formula, symmetry, method, superconducting temperature at other mu star (0.10) [K], superconducting temperature at other mu star (0.16) [K]
Ti4AuInN2, P-6m2, r2SCAN meta-GGA, 0.72, 0.00
ScMo2AlC2 MAX phase, -, r2SCAN meta-GGA, 5.5, 2.4
Ti6CN2, P42/mnm, r2SCAN meta-GGA, 0.35, 0.00
La3Pt2CuIn3, P-62m, PBEsol + spin-orbit coupling, 0.24, 0.00
Li2PtIn, F-43m, PBEsol + spin-orbit coupling, 0.33, 0.00
ZrMoP, P-62m, r2SCAN meta-GGA, 0.00, 0.00
La2PtAuAl6, P4mm, PBEsol + spin-orbit coupling, 0.41, 0.00
B2 WMo, -, PBEsol + spin-orbit coupling, 0.33, 0.00
Sr4Pd5P5, Cmcm, DFT (PBEsol), 0.36, 0.00
CaMg5Ga2, Immm, r2SCAN meta-GGA, 0.10, 0.00
BaIr2GaAs, I4mm, PBEsol + spin-orbit coupling, 0.00, 0.00
D011 nickel trialuminide, -, r2SCAN meta-GGA, 0.24, 0.00
LaCoGe3, I4mm, r2SCAN meta-GGA, 0.00, 0.00
Ti3B4, Immm, r2SCAN meta-GGA, 0.00, 0.00
LuZnSn2, P4/nmm, r2SCAN meta-GGA, 2.0, 0.91
Sr2Ni3CuSi2, P3m1, r2SCAN meta-GGA, 0.00, 0.00
BaIr2B2, I4/mmm, r2SCAN meta-GGA, 0.11, 0.00
anti-NiAs-type niobium nitride, -, r2SCAN meta-GGA, 0.00, 0.00
YRh4Ge2, Pnma, DFT (PBEsol), 0.00, 0.00
BaZnSi, P63/mmc, r2SCAN meta-GGA, 0.00, 0.00
BaLa2Te3, P-3m1, r2SCAN meta-GGA, 0.00, 0.00
eta-Ti3NiAl2O, -, r2SCAN meta-GGA, 1.2, 0.17
Ti3Rh2In3, P-62m, r2SCAN meta-GGA, 0.00, 0.00
Pt5HgP, P4/mmm, PBEsol + spin-orbit coupling, 0.00, 0.00
TiTa3C4, Pm-3m, PBEsol + spin-orbit coupling, 7.4, 3.3
Ba3Al2Sn2, Immm, PBEsol + spin-orbit coupling, 0.00, 0.00
B2 LaMg, Pm-3m, r2SCAN meta-GGA, 2.5, 1.1
rhodium germanide, Pnma, r2SCAN meta-GGA, 3.1, 1.4
Ba3Ge2N2, P21/m, r2SCAN meta-GGA, 0.00, 0.00
Ca3Ir4Ge4, I-43m, r2SCAN meta-GGA, 6.6, 3.7
YNiGa2, Cmcm, r2SCAN meta-GGA, 0.00, 0.00
ScRhSb, F-43m, r2SCAN meta-GGA, 1.7, 0.45